| compound | space group | system | method | result |
|---|---|---|---|---|
| triclinic Rb10MnGa3Al6O20(OH)4 | P1, #1 | - | r2SCAN+rVV10 | energy of formation -2.26 eV/atom |
| Fe2VGe | Fm-3m | - | r2SCAN | volume 11.9 Å³/atom |
| tetragonal Cr2CoNi2Be20Al5 | I-4m2, #119 | - | r2SCAN | bulk modulus 142 GPa |
| monoclinic Li2Tc4O9 | C2/c, #15 | - | r2SCAN | bulk modulus 142 GPa |
| monoclinic Ta3Nb6Mo | P21/m, #11 | - | r2SCAN | bulk modulus 191 GPa |
| Ta4Ge | C2 | - | r2SCAN | density 15.06 g/cm³; energy above competing phases 82 meV/atom; cohesive energy 7.32 eV/atom; states at Fermi level 0.71 per eV per atom |
| TiNbVSn | P4/nmm | - | r2SCAN | net moment 0.00 μB/atom |
| trigonal Ti2SnS6 | P-31m, #162 | - | HSE06 | computed band gap 0.70 eV |
| MnPdGe2 | P21/c | - | r2SCAN | volume 15.7 Å³/atom |
| (111)-oriented cubic TlCuF6 surface | Fm-3m, #225 | - | r2SCAN | surface energy 0.59 J/m2 |
| cubic Fe2TiGa | Fm-3m, #225 | double counting: fixed, bands: pbesol, kelvin: 600 | PBEsol+DMFT at 600 K with a fixed double counting, paramagnetic | paramagnet's gap by DMFT 0.0 eV; mass enhancement by DMFT 1.67; electronic heat capacity coefficient γ by DMFT, per formula unit 22.1 mJ/(mol K²); paramagnet's largest lasting local moment along one axis by DMFT 0.56 μB; largest instantaneous local moment along one axis by DMFT 1.83 μB |
| Cs3SbTe4 | I-43m | - | HSE06 | computed band gap 1.54 eV |